Computed values

* Pd₃AuNb₂Te₁₂ [Pm]: r²SCAN+rVV10 average surface energy of the equilibrium crystal shape 0.44 J/m², percentage area of the main crystallographic form in the equilibrium habit 35 %, flatness of the crystal's equilibrium form 1.91, elongation of the equilibrium morphology 1.13, sphericity of the Wulff shape 0.83, energy of formation of a 5 nm nanocrystal -0.221 eV/atom
* Zr₅Zn₄ [Im3̄m]: r2SCAN average surface energy of the equilibrium crystal shape 1.75 J/m², flatness of the crystal's equilibrium form 1, elongation of the equilibrium morphology 1, sphericity of the Wulff shape 0.96, energy of formation of a 5 nm nanocrystal 0.027 eV/atom
* carobbiite (potassium fluoride): PBEsol average surface energy of the equilibrium crystal shape 0.19 J/m², flatness of the crystal's equilibrium form 1, elongation of the equilibrium morphology 1, energy of formation of a 5 nm nanocrystal -2.682 eV/atom
* Li4Ni9O11 [R-3m]: r²SCAN+U+rVV10 average surface energy of the equilibrium crystal shape 0.80 J/m², percentage area of the main crystallographic form in the equilibrium habit 74 %, elongation of the equilibrium morphology 1
* Bi6Zr9Te16 [P-1]: r²SCAN+rVV10 average surface energy of the equilibrium crystal shape 0.33 J/m², percentage area of the main crystallographic form in the equilibrium habit 54 %, flatness of the crystal's equilibrium form 2.79, elongation of the equilibrium morphology 1.01, sphericity of the Wulff shape 0.74, energy of formation of a 5 nm nanocrystal -0.725 eV/atom
* Na2WO4 [Fd-3m]: r2SCAN average surface energy of the equilibrium crystal shape 0.58 J/m², flatness of the crystal's equilibrium form 1, elongation of the equilibrium morphology 1, sphericity of the Wulff shape 0.91, energy of formation of a 5 nm nanocrystal -2.276 eV/atom
* RbNi₆In₄ [P3̄m1]: r²SCAN+rVV10 average surface energy of the equilibrium crystal shape 0.35 J/m², percentage area of the main crystallographic form in the equilibrium habit 77 %, flatness of the crystal's equilibrium form 6.4, elongation of the equilibrium morphology 1, sphericity of the Wulff shape 0.54, energy of formation of a 5 nm nanocrystal -0.030 eV/atom
* KGaGe [P4/nmm]: r²SCAN+rVV10 average surface energy of the equilibrium crystal shape 0.34 J/m², percentage area of the main crystallographic form in the equilibrium habit 57 %, flatness of the crystal's equilibrium form 2.54, elongation of the equilibrium morphology 1, sphericity of the Wulff shape 0.77, energy of formation of a 5 nm nanocrystal -0.144 eV/atom